Calculated properties

crystal, space group, system, functional, remark, P 2p XPS chemical shift relative to the defect-free host [eV]
zinc-blende InP, F-43m, "Tc on In's site, charge 0, atom: P with 1 Tc at 2.30 Å and 3 In at 2.60 Å, 2.3 Å from the defect", PBEsol ΔSCF on r2SCAN geometries, "such values missed their lab check, which had only other elements; one k-point can split like atoms by about 0.3 eV", 0.12